Calculated properties

Formula & Symmetry & System & Theory & Remark & Highest Γ-point phonon frequency [cm^-1] \\
\hline
CuPt-ordered In₀.₅Ga₀.₅As & - & (0001) biaxial strain, ε = +2.4% & GGA-PBE & without LO-TO splitting & 237 \\
orthorhombic Ge₂PbSn & Pmm2, #25 & - & r²SCAN & without LO-TO splitting & 225 \\